First-principles data

At the DD-PBE0 on HSE06 geometries level, the zinc-manganese pair (ZnGa–MnGa) in wurtzite gallium nitride in P63mc, #186 (charge -1, spin 2, about Cs symmetry, nucleus: Ga with 4 N at 1.92 to 1.95 Å, 3.2 Å from the atom with the most spin, mean of 2 alike) (remark: the isotropic part lacks core polarization) shows an A_iso(⁶⁹Ga) of 13.2 MHz and a Ga-69 dipolar hyperfine constant A_dip (A∥ = A_iso + 2A_dip) of 0.89 MHz.